Computed values

According to transition-state theory on r2SCAN+rVV10 (no better than guessing on published processes), the initial uptake of (2,4-dimethylpentadienyl)(ethylcyclopentadienyl)ruthenium with no inhibitor on bare Cu(111) versus methylated amorphous SiO2 (a model of SiOCH), with 2.8 Si-CH3 and 1.4 OH per nm² (precursor at 10 Pa) (remark: this method missed its lab check on sticking probabilities; first steps on ideal surfaces, not a film's selectivity; one patch of a glass that a learned potential made; the limits are for a further step that takes 1 s or no time; the slab may have a lower form; this approach missed its lab check on selectivity; uptake on Cu(111) may be too high; uptake on SiOCH may be too low) has a lower limit of log_10[R<sub>uptake</sub>(Cu(111))/R<sub>uptake</sub>(SiOCH)] at 150 °C of 8.6 and an upper limit of log10(R_Cu(111)/R_SiOCH) for uptake at 150 °C of 10.1.